First-principles data

## Rh5In6 (#71)
SCAN results
remark: doubtful: it includes the strain energy of another functional's geometry
formation energy: -0.46 eV per atom

## double perovskite Ca2FeOsO6, (010)-oriented surface, 5.5 Å slab
GGA-PBEsol results
remark: doubtful
largest spin moment on one atom: 3.033 μB